Formula & Space group & System & Functional & Incompressibility [GPa] \\
\hline
LiAgH2 & No. 31 & - & GGA-PBE & 44 \\
CaMg2Sb2 & No. 164 & at the lattice parameters of CaMg2Bi2 & GGA-PBE & 31 \\